Simulation summary

* Bi4Se2S in R-3m, neutral Se-on-Bi antisite (6-fold site), 28-atom cell, from the pure elements: r2SCAN (remark: doubtful: it includes the strain energy of another functional's geometry) ΔE_f 1.63 eV
* Zr10NiSnSb4 in C2, no. 5, neutral vacant Zr site (Va_Zr) (15-fold site), 32-atom cell, from the pure elements: r2SCAN+rVV10 ΔE_f 2.42 eV